Simulation summary

Compound; Case; Theory; Remark; ⁶⁷Zn NMR quadrupolar coupling parameter C_Q [MHz]
amorphous InGaZnO₄ quenched at 3 K/ps; Zn atom (bonded to 4 O at 1.90 to 2.06 Å), defect-free, quenched sample 5; LAK on r²SCAN geometries; "such values missed their lab check; a learned potential made the glass"; -17.3